DFT results

- substitutional Si_Hf defect at the (100) 180° domain wall of Pca2_1 HfO<sub>2</sub>, defect at (0, 0, 0) of the nonpolar prototype cell, charge state 0, one per 51 Å² of a wall that preserves the tetragonal pattern and polar-layer registry and moves with each O staying in its cation tetrahedron: r2SCAN+rVV10 (remark: not checked against measurements; the fixed cell favours places midway through a step; depends on the cell's width) highest overall climb for the wall to pass the defect (easier direction) 1.035 eV, highest overall climb for the wall to pass the defect (harder direction) 1.043 eV